First-principles data

compound	symmetry	case	functional	substitution energy E_sub [eV]
tetragonal AgAuZr2	I4/mmm	Pt-on-Au substitution, on 1 of 8 sublattice sites	r2SCAN	-0.8